First-principles data

r2SCAN+rVV10 run on α-cristobalite SiO2(101) with 4.9 single silanols per nm², band of the skeletal bend at N bonded to two C and Mo (mixed with the skeletal bend at Mo bonded to three N and O; torsion of CH3 bonded to N; one mode per cell) at the reacting site before the step O-Mo(NMe2)3* → O-MoH(NMe2)2* + MeN=CH2 (earlier: Mo(NMe2)4 binds at O-H and loses NMe2 as HNMe2), 1.6 nm² cell (remark: less sure, as it couples to atoms that were held) finished: participation of the named motion in the band = 33 %